DFT results

crystal & system & method & remark & quadrupole coupling C_Q of ¹⁷O [MHz] & field-gradient asymmetry η \\
\hline
amorphous InGaZnO$_{4}$ & O atom (bonded to 1 In, 1 Ga and 2 Zn; 2.92 Å from the defect) at an O vacancy holding one H (charge -1; as H on metal; the missing O was bonded to 2 In, 1 Ga and 1 Zn; nearest metals In at 1.6 Å, In at 2.0 Å, Zn at 2.2 Å, Ga at 3.3 Å and Ga at 3.4 Å) & DFT-r2SCAN & such values missed their lab check; a learned potential made the glass; metals trap two of the electrons, and in HSE06 such forms are almost never as stable as charge +1 & 2.07 & 0.53 \\